Calculated properties

Formula & Symmetry & Case & Theory & Theoretical electronic band gap [eV] \\
\hline
Hf3N2O3 & Cmcm & ε = -2.25% along [100], all other strain components zero & DFT-r2SCAN & 3.80 \\
ZrMnSi & Pnma & no spin & DFT-r2SCAN & 0.00 \\